zinc-blende GaAs in F-43m, Zn on Ga's site next to interstitial H, in its lowest form at each charge / DD-r2SCAN / relaxation volume ΔV$_{rel}$ of the 0 charge state 9.7 Å3 / dE_f/dε for biaxial strain in the (001) plane, tension positive, q = 0 -52 meV/% / strain derivative of the defect formation energy for uniaxial stress along [110] (tensile strain positive), charge state 0, minimum over defect orientations -32 meV/% / strain derivative of the defect formation energy for uniaxial stress along [110] (tensile strain positive), charge state 0, maximum over defect orientations -19 meV/%
gallium nitride, manganese-on-gallium substitution neighboring beryllium at an interstitial site, in its lowest form at each charge / r²SCAN (remark: not checked against measurements) / ΔV$_{rel}$ (q = +2, E$_{F}$ = E$_{V}$) 8.9 Å3 / Ω$_{rel}$ for q = +2 with E$_{F}$ at the conduction-band minimum 20.4 Å3 / linear strain dependence of the formation energy under in-plane biaxial tension on (001), defect charge +2, Fermi level pinned at the valence band edge -232 meV/% / strain derivative of the defect formation energy for uniaxial stress along [100] (tensile strain positive), charge state +2, E$_{F}$ at the VBM, minimum over defect orientations -80 meV/% / maximum strain derivative of the defect formation energy over orientations, uniaxial tension along [100], charge state +2, Fermi level at the VBM -78 meV/%
diamond cubic Si in Fd-3m, B on Si's site next to S on Si's site, in its lowest form at each charge / r²SCAN / relaxation volume ΔV$_{rel}$ of the 0 charge state -12.5 Å3 / dE_f/dε for biaxial strain in the (001) plane, tension positive, q = 0 96 meV/% / strain derivative of the defect formation energy for uniaxial stress along [110] (tensile strain positive), charge state 0, minimum over defect orientations -1 meV/% / strain derivative of the defect formation energy for uniaxial stress along [110] (tensile strain positive), charge state 0, maximum over defect orientations 91 meV/%
alpha-alumina in R$\bar{3}$c, silver at an interstitial site, in its lowest form at each charge / r²SCAN (remark: not checked against measurements) / ΔV$_{rel}$ (q = +2, E$_{F}$ = E$_{V}$) 19.6 Å3 / Ω$_{rel}$ for q = +2 with E$_{F}$ at the conduction-band minimum 35.5 Å3
4H-silicon carbide, silicon on the carbon site neighboring a vanadium-on-silicon substitution, in its lowest form at each charge / DD-r2SCAN (remark: not checked against measurements) / ΔV$_{rel}$ (q = -1, E$_{F}$ = E$_{V}$) 18.6 Å3 / Ω$_{rel}$ for q = -1 with E$_{F}$ at the conduction-band minimum 18.1 Å3 / linear strain dependence of the formation energy under in-plane biaxial tension on (001), defect charge -1, Fermi level pinned at the valence band edge -572 meV/% / rate of change of formation energy with axial tensile strain, stress applied along [100] only, charge -1, electron chemical potential at the valence band maximum -228 meV/%
monoclinic gallium oxide, beryllium-on-gallium substitution neighboring a tin-on-gallium substitution, in its lowest form at each charge / DD-r2SCAN (remark: not checked against measurements) / relaxation volume ΔV$_{rel}$ of the 0 charge state -1.2 Å3 / dE_f/dε for biaxial strain in the (001) plane, tension positive, q = 0 18 meV/% / strain coefficient of the formation energy for uniaxial stress along [100], tension positive, charge state q = 0 -4 meV/%
rutile germanium dioxide, zirconium-on-germanium substitution neighboring a germanium vacancy defect, in the lowest form on its migration path / GGA-PBEsol (remark: a rival form or path lies close; not checked against measurements) / ΔV$_{rel}$ (q = -4, E$_{F}$ = E$_{V}$) 21.6 Å3 / Ω$_{rel}$ for q = -4 with E$_{F}$ at the conduction-band minimum -11.3 Å3
dinickel silicide in Pnma, boron at an interstitial site, most stable site, B next to 5 Ni and 3 Si / r²SCAN (remark: rough, from a coarse k-mesh) / V$_{rel}$ 9.2 Å3